compound, case, theory, remark, "adsorption energy for molecular (undissociated) adsorption, negative if favourable [eV]"
amorphous HfO2 with 6.7 OH per nm², "tetrakis(dimethylamido)hafnium adsorbed on a full inhibitor layer of 1-hexyne (bound by BuCCH + OH* → C6H9* + H2O; 5.0 per nm²), less one molecule per cell,, 1.19 nm² cell", optB88-vdW//r²SCAN+rVV10, not checked against measurements; one patch of a glass that a learned potential made, -1.14